| Formula | Symmetry | System | Functional | Remark | ω_max(Γ) [cm-1] |
|---|---|---|---|---|---|
| MgCd2As2 (magnesium cadmium arsenide) | P-3m1 | - | MACE-MPA-0 (machine-learned potential) | without LO-TO splitting | 164 |
| Cs3RbTe2 | P-4m2 | - | r2SCAN+D3(BJ) | without LO-TO splitting | 83 |
| YRh3P | I4mm | - | HSE06 | without LO-TO splitting | 475 |
| Sn2Ge3SeTe4 | R3m | under biaxial strain of -0.8% in the (11-20) plane | r2SCAN+rVV10 | without LO-TO splitting | 177 |
| GaAl4N2As3 | R3m | - | PET-OMat-S (machine-learned potential) | without LO-TO splitting | 668 |
| Mg2Zn2S3Te | R3m | - | HSE06 | without LO-TO splitting | 395 |
| intermetallic ScZr4Cd | Cmmm | in the ScZr4In lattice | PET-MAD-S 1.6 (machine-learned potential) | without LO-TO splitting | 189 |
| intermetallic ScZrRuCo | F-43m | - | PBEsol | without LO-TO splitting | 259 |